Computed values

PbCo<sub>2</sub>(HPO<sub>3</sub>)<sub>3</sub> (#8); r²SCAN+U; elastic constant C<sub>11</sub>: 195 GPa; elastic constant C<sub>12</sub>: 80.0 GPa; elastic constant C<sub>13</sub>: 43.2 GPa; elastic constant C<sub>22</sub>: 196 GPa; elastic constant C<sub>23</sub>: 41.6 GPa; elastic constant C<sub>33</sub>: 79.4 GPa
Sc2MgPd (P4/mmm); DFT (r2SCAN); formation energy per atom: -0.47 eV atom⁻¹
Cs<sub>2</sub>BH<sub>4</sub> (#11); r²SCAN+rVV10; principal component of the electric field gradient at the boron site: 0.01 ×10²¹ V/m²
CuPS (#62); DFT (r2SCAN); DOS(E<sub>F</sub>): 0.035 per eV per atom
Zn(H<sub>2</sub>PO<sub>2</sub>)<sub>2</sub> (zinc phosphinate) (#51); r²SCAN+rVV10; average Zn Bader charge: 1.47 e; average H Bader charge: -0.57 e; average P Bader charge: 3.43 e; average O Bader charge: -1.51 e
Cu<sub>3</sub>PdCl<sub>8</sub> (#12); r²SCAN+rVV10; magnetic moment per atom: 0.00 Bohr magnetons per atom
RbCeIn2Cl6 (R3); r²SCAN+U; magnetic moment per atom: 0.10 Bohr magnetons per atom
Rb<sub>2</sub>CeNpS<sub>4</sub> (#10); r²SCAN+rVV10; minimum Np–S interatomic distance: 2.84 angstrom; minimum Ce–S interatomic distance: 2.87 angstrom; minimum Rb–S interatomic distance: 3.33 angstrom
YZrRu (#189); DFT (r2SCAN); per-atom electron population of the occupied Y(4d) states: 1.9; band center ε_4d − E<sub>F</sub> of occupied Y states: -1.96 eV; per-atom electron population of the occupied Zr(4d) states: 3.0; band center ε_4d − E<sub>F</sub> of occupied Zr states: -1.94 eV; per-atom electron population of the occupied Ru(4d) states: 7.5; band center ε_4d − E<sub>F</sub> of occupied Ru states: -2.14 eV
BiMgS2Cl (C2/m); r²SCAN shifted to the HSE06 gap with spin–orbit coupling; long-wavelength refractive index: 2.60; electronic dielectric constant: 6.74; refractive index at 589 nm: 2.86; double refraction at long wavelengths: 0.311; birefringence at 589 nm: 0.487; energy at which direct absorption first reaches 1 per micrometre: 2.66 eV
Ag5AuTe6 (C2/m); r²SCAN+rVV10; wavelength at the reflectance minimum: 480 nm; R at the reflectance dip: 15 %
Ca<sub>2</sub>EuCu<sub>2</sub>O<sub>4</sub>Cl<sub>2</sub> (#139); DFT (r2SCAN); minimum Cu–O interatomic distance: 1.95 angstrom; minimum Ca–O interatomic distance: 2.50 angstrom; minimum Eu–O interatomic distance: 2.53 angstrom; minimum Cu–Cl interatomic distance: 2.77 angstrom
L-antimony(III) oxide fluoride; r²SCAN+rVV10; per-atom electron population of the occupied Sb(5s) states: 1.6; occupied Sb 5s band center relative to the valence band maximum: -6.09 eV; per-atom electron population of the occupied Sb(5p) states: 1.4; occupied Sb 5p band center relative to the valence band maximum: -3.77 eV; per-atom electron population of the occupied O(2p) states: 5.0; occupied O 2p band center relative to the valence band maximum: -3.35 eV
Fr2Li2CoO4 (P-1); hybrid DFT (HSE06); theoretical band gap: 3.23 eV
Ba<sub>4</sub>AuGa (#123); r²SCAN+rVV10; ε<sub>2</sub>^inter(3 eV): 4.6; ε<sub>2</sub>^inter(5 eV): 3.7
Ba3LaIr2O9 (P63/mmc); DFT (r2SCAN); minimum Ir–O interatomic distance: 1.94 angstrom; minimum La–O interatomic distance: 2.33 angstrom; minimum Ba–O interatomic distance: 2.83 angstrom